DFT (r2SCAN) run on GdCoSi3 (#107) finished: DOS within ~0.4 eV of EF = 0.306 states/eV per atom, spin polarization P close to the Fermi level = 1.36 %, largest on-site spin moment = 7.048 Bohr magnetons
DFT-LDA run on Cu3AlTe4 (#215), Ga_Al, substituted fraction x = 1/4 finished: DOS within ~0.4 eV of EF = 0.503 states/eV per atom
SCAN+rVV10 run on Hf2TaSe4Te2 (#156), neutral V_Ta, 36 atoms per supercell finished: DOS within ~0.4 eV of EF = 0.249 states/eV per atom
DFT (r2SCAN) run on AmOBr (P4/nmm), neutral Cu interstitial, 24-atom cell (remark: doubtful) finished: DOS within ~0.4 eV of EF = 0.680 states/eV per atom, spin polarization P close to the Fermi level = 100 %
hybrid DFT (HSE06) run on ZnNbF6 (#149), neutral H_i, 24 atoms per supercell (remark: doubtful: the run may have ended in a false, metastable or unconverged electronic or spin state) finished: DOS within ~0.4 eV of EF = 0.348 states/eV per atom
MS-B86bl run on HfTaNb4N6 (#187), O_N (next to 3 Nb and 3 Ta), substituted fraction x = 1/24 finished: DOS within ~0.4 eV of EF = 0.197 states/eV per atom
DFT (r2SCAN) run on SrMg8Zn4 (C2/m), neutral Mg vacancy (12-fold site), 26-atom cell finished: DOS within ~0.4 eV of EF = 0.382 states/eV per atom
r2SCAN+D3(BJ)-ATM run on Ti3V2CN4 (#107), neutral v_N (site 2 of 4), 50 atoms per supercell finished: DOS within ~0.4 eV of EF = 0.456 states/eV per atom
hybrid DFT (HSE06) run on VPd6Cu5 (#12), Pt_Cu (site 3 of 3), substituted fraction x = 1/15 finished: DOS within ~0.4 eV of EF = 0.379 states/eV per atom
HISS run on Zr2Fe3Ni (#194), neutral V_Zr, 36 atoms per supercell (remark: doubtful: the run may have ended in a false, metastable or unconverged electronic or spin state) finished: DOS within ~0.4 eV of EF = 0.478 states/eV per atom, spin polarization P close to the Fermi level = 10.41 %, M_tot per cell = 4.372 Bohr magnetons, largest on-site spin moment = 3.120 Bohr magnetons
DFT-LDA run on Hf2ZrIr9 (#123), Ta_Hf, substituted fraction x = 1/4 finished: DOS within ~0.4 eV of EF = 0.684 states/eV per atom
r2SCAN+SOC run on Ba3Pt7Pd2 (#12), neutral Ba_i, 36 atoms per supercell finished: DOS within ~0.4 eV of EF = 0.482 states/eV per atom